Computed values

Rb2WClI2Br3 (Fmm2), +1% uniaxial strain along [100] by PBEsol -> near-Fermi-level density of states (DOS, window half-width ≈ 0.2 eV) 1.107 states/eV per atom, strain energy 0.158 meV/atom, tension-positive uniaxial stress 0.130 GPa
Pb2MgMoO6 (C2/m) by PET-OMat-S (machine-learned potential) -> frequency of the lowest Γ-point optical mode (negative values denote imaginary frequencies) 27.37 cm⁻¹
CrCu4 (I4/m) by r²SCAN -> volume per atom 12.2 Å^3/atom
In3GaAl2Sb5P (Cm) by LAK -> mh* (harmonic average over directions) 0.105 m_e, median photon energy hν for optical transitions 3.422 eV
delafossite LaCuO2 (R-3m), +3% biaxial strain in the (11-20) plane by vdW-DF -> computed smallest valence-to-conduction band gap at the same k-point 2.890 eV
Cs2La2TeSe3 (P3m1) by PBEsol+D3(BJ) -> computed VBM–CBM gap 1.47 eV
Ti3MoPd2 (P-3m1), at 4 GPa by EAM (force field) -> volume per atom 16.5 Å^3/atom
MgAgCl3 (P21/m) by r²SCAN+D4 (remark: doubtful: it includes the strain energy of another functional's geometry) -> formation enthalpy -1.55 eV atom⁻¹
CoNi3Si8 (Cmmm), +2.25% biaxial strain in the (010) plane, other dimensions held by PBEsol -> near-Fermi-level density of states (DOS, window half-width ≈ 0.4 eV) 0.227 states/eV per atom, strain energy 13.42 meV/atom, mean in-plane stress (negative in compression) 7.170 GPa
Mo3IrPtAl3 (P3), P3 order with 50% unlike pairs by HSE06 -> computed VBM–CBM gap 0.00 eV
AuZn3 (Pmm2) by PBEsol (remark: without LO-TO splitting) -> ω_max(Γ) 205 cm⁻¹
Ta2RuAl3 (P63/mmc) by r²SCAN -> computed VBM–CBM gap 0.00 eV
V2Mn3CoSi2 (R3m) by HSE12s (remark: doubtful) -> computed smallest valence-to-conduction band gap at the same k-point 1.439 eV
Rb2CsNbO4 (I-42m), +1.5% shear strain between [001] and [100] by evGW0@r²SCAN -> computed VBM–CBM gap 5.47 eV
SnGe3C6 (Imm2) by HSE06 -> computed VBM–CBM gap 0.00 eV
Sc4C3 (I-43d), -0.8% biaxial strain in the (110) plane by PBEsol -> volume per atom 12.8 Å^3/atom
α-yttrium dicarbide, +2% uniaxial strain along [110] by HSE06 -> computed VBM–CBM gap 0.00 eV [experiment: unstrained YC2 (CaC2 type (C11a), body-centred tetragonal, I4/mmm): band gap 0 eV (a metal, no gap)]
Ba2As2O7 (C2/m) by MACE-MPA-0 (machine-learned potential) (remark: without LO-TO splitting) -> ω_max(Γ) 816 cm⁻¹
RhPt7 (Fm-3m) by PBEsol+DMFT -> largest long-lived d-shell local moment in the paramagnetic state 0.259 μB, instantaneous d-shell moment (maximum over sites) 1.290 μB, quasiparticle mass enhancement factor m*/mb 1.053
La2NiZn3 (Pmm2) by PBEsol -> a-axis length 3.731 Å, lattice parameter b 4.421 Å, lattice parameter c 7.623 Å, ρ 7.035 g/cc, mean nearest-neighbor separation 2.698 Å
CaCdCu4O6 (P21/m) by PBEsol+DMFT -> largest long-lived d-shell local moment in the paramagnetic state 0.826 μB, instantaneous d-shell moment (maximum over sites) 0.932 μB
InTe2 (Cmcm) by rVV10 -> formation enthalpy -0.18 eV atom⁻¹
CuGeF6 (P-3) by r²SCAN (remark: doubtful) -> ρ 4.293 g/cc, mean nearest-neighbor separation 1.851 Å, a-axis length 4.950 Å, lattice parameter c 13.68 Å
FeCu4Ni4 (I4/mmm) by PBEsol -> near-Fermi-level density of states (DOS, window half-width ≈ 0.2 eV) 0.735 states/eV per atom, spin polarization near the Fermi level -49.22 %, highest spin magnetic moment among all atomic sites 2.854 μB